Computed values

DFT (LDA) run on (In, P) co-doped rutile TiO₂ with 1 In and 1 P on Ti sites in 16 formula units, space group Cm, lowest-energy configuration sampled, fully relaxed at zero pressure, a ≤ b in the parent rutile frame (remark: not checked against measurements; undoped rutile TiO2 comes out much too soft; includes local shifts around the defects) finished: average polar displacement of Ti along a = 0.010 angstrom, average Ti polar off-centering along b = 0.010 angstrom, mean polar displacement Δ_Ti along c = 0.015 angstrom
r2SCAN+rVV10 run on Ca₅Ti₄O₁₃ in the Ruddlesden-Popper structure, Cmc21, zero stress, ideal RP cell axes, a ≤ b (remark: not checked against measurements) finished: average polar displacement of Ti along a = 0.019 angstrom, average Ti polar off-centering along b = 0.019 angstrom, mean polar displacement Δ_Ti along c = 0.000 angstrom